When a neutral Ta vacancy in Ta2Pd9Au (P4/mmm) (24-atom cell, from the pure elements) is calculated with DFT-PBEsol (remark: doubtful), the formation energy is 3.5 eV.

When a neutral I antisite on the Cl site in orthorhombic ClI<sub>2</sub>Zr (Amm2, orthorhombic) (32-atom cell, from the pure elements) is calculated with DFT (LDA) (remark: doubtful: it includes the strain energy of another functional's geometry), the formation energy is 0.7 eV.

When a neutral Ga antisite on the Al site in orthorhombic Al<sub>2</sub>Ga<sub>2</sub>MgO<sub>8</sub>Zn (Imm2, orthorhombic) (28-atom cell, from the pure elements) is calculated with DFT (LDA) (remark: doubtful: it includes the strain energy of another functional's geometry), the formation energy is 3.0 eV.

We ran r2SCAN+rVV10 on a neutral native Cu interstitial in trigonal intermetallic CoCu<sub>3</sub>In<sub>6</sub> (P3m1, trigonal) (30-atom cell, from the pure elements) and found that its formation energy is 0.9 eV.

When a neutral missing Hf atom in tetragonal hafnium cobalt nickel silicide Hf<sub>2</sub>CoNi<sub>3</sub>Si<sub>4</sub> (P-4m2, tetragonal) (40-atom cell, from the pure elements) is calculated with DFT-r2SCAN, the formation energy is 4.1 eV.

We ran SevenNet-0 (machine-learned potential) on a neutral Mn-on-Ni antisite (site 2 of 5) in MoMnNi14 (P4/mmm) (32-atom cell, from the pure elements) and found that its formation energy is -0.2 eV.

When a neutral H interstitial defect in orthorhombic uranium cobalt silicide UCo<sub>2</sub>Si<sub>2</sub> (Fmmm, orthorhombic) (30-atom cell, from the pure elements) is calculated with DFT-PBEsol, the formation energy is 0.0 eV.

When a neutral Sn vacancy in La5CoSn (P4/mmm) (28-atom cell, from the pure elements) is calculated with MACE-MPA-0 (machine-learned potential), the formation energy is 3.3 eV.

When a neutral missing Y atom in orthorhombic intermetallic YNi<sub>4</sub>Al (Cmmm, orthorhombic) (36-atom cell, from the pure elements) is calculated with SOGGA (remark: doubtful: it includes the strain energy of another functional's geometry), the formation energy is 5.1 eV.

We ran DFT-PBEsol on a neutral Si vacancy in Y6Si2PTe3 (C2/m) (36-atom cell, from the pure elements) and found that its formation energy is 2.1 eV.

We ran SevenNet-0 (machine-learned potential) on a neutral Sc-on-Sr antisite in Sr2ScRuO6 (R-3) (30-atom cell, from the pure elements) (remark: not the ground state) and found that its formation energy is -0.8 eV.

When a neutral H interstitial defect in monoclinic C<sub>2</sub>GeSi<sub>4</sub> (Cm, monoclinic) (42-atom cell, from the pure elements) is calculated with DFT-HSE06 (remark: doubtful: it includes the strain energy of another functional's geometry), the formation energy is 0.4 eV.

When a neutral missing Cd atom (site 2 of 4) in rhombohedral magnesium cadmium zinc selenide Mg<sub>2</sub>Cd<sub>4</sub>ZnSe<sub>7</sub> (R3m, rhombohedral) (42-atom cell, from the pure elements) is calculated with r2SCAN+D4 (remark: doubtful: it includes the strain energy of another functional's geometry), the formation energy is 4.0 eV.

When a neutral missing Li atom in rhombohedral cesium lithium arsenide Cs<sub>3</sub>Li<sub>3</sub>As<sub>2</sub> (R-3m, rhombohedral) (32-atom cell, from the pure elements) is calculated with PET-OMat-S (machine-learned potential), the formation energy is 1.4 eV.

We ran SevenNet-0 (machine-learned potential) on a neutral Ti-on-Rh antisite in TiRhCo2 (P4/mmm) (32-atom cell, from the pure elements) and found that its formation energy is 0.2 eV.

When a neutral Ge antisite on the Si site (site 2 of 5) in orthorhombic GeMoSi<sub>7</sub>W<sub>3</sub> (Imm2, orthorhombic) (36-atom cell, from the pure elements) is calculated with DFT-PBEsol, the formation energy is 0.7 eV.